1T-VTe2 [P-3m1] | rev-vdW-DF2 | DOS within ~0.2 eV of EF: 0.741 states/eV per atom | avg. Fermi velocity vF: 2.863 10⁵ m/s | spin polarization ratio near the Fermi energy: 6.45 % | max. atomic spin moment ms: 0.787 μ_B | element-resolved orbital moment for the most magnetic element: -0.010 μ_B
HfIrNiSi2 [No. 66], with the lattice vectors of HfCoNiSi2 | r2SCAN | DOS within ~0.2 eV of EF: 0.337 states/eV per atom
HfMoCN [P3m1], on the lattice of NbMoCN | r2SCAN | DOS within ~0.2 eV of EF: 0.318 states/eV per atom
InNb8 [No. 139] | rMS-RPBEl | DOS within ~0.2 eV of EF: 1.062 states/eV per atom
Fe3Sn [P63/mmc], spins parallel | PBEsol+SOC | DOS within ~0.2 eV of EF: 0.640 states/eV per atom | max. atomic spin moment ms: 2.206 μ_B | largest orbital moment magnitude on any atom: 0.059 μ_B [lab value: Fe3Sn (D0_19, P63/mmc): ordered moment = 2.27 μB (for Fe, 77 K)]
gamma''-NbNi3, +1.5% equibiaxial strain in (001) | vdW-DF-cx | DOS within ~0.2 eV of EF: 0.449 states/eV per atom | avg. Fermi velocity vF: 3.855 10⁵ m/s
CaPt2GaSi [P4/nmm] | SCAN | DOS within ~0.2 eV of EF: 0.516 states/eV per atom
BaHgGe [P63/mmc], on the lattice of BaHgSn | r2SCAN (remark: doubtful) | DOS within ~0.2 eV of EF: 0.065 states/eV per atom
MnMo [No. 129] | BEEF-vdW (remark: not the ground state) | DOS within ~0.2 eV of EF: 1.012 states/eV per atom | avg. Fermi velocity vF: 3.187 10⁵ m/s | spin polarization ratio near the Fermi energy: 32.15 % | max. atomic spin moment ms: 1.775 μ_B
C5Ta2TiW2 [No. 160] | WC (remark: doubtful) | DOS within ~0.2 eV of EF: 0.362 states/eV per atom
L12-ordered CoPt3, +2% equibiaxial strain in (110) | AM05 | DOS within ~0.2 eV of EF: 1.427 states/eV per atom | avg. Fermi velocity vF: 3.165 10⁵ m/s | spin polarization ratio near the Fermi energy: -42.44 % | max. atomic spin moment ms: 1.947 μ_B | ΔE vs. the undeformed cell: 15.86 meV per atom | mean in-plane stress σ∥ (positive = tensile): 8.944 GPa [lab value: unstrained CoPt3 (Cu3Au type, Pm-3m): ordered moment = 1.64 μB (for Co, atomically ordered)]
Mn8Sn [No. 139], uniaxially strained by +2% along [001], zero transverse strain | optB86b-vdW | DOS within ~0.2 eV of EF: 1.259 states/eV per atom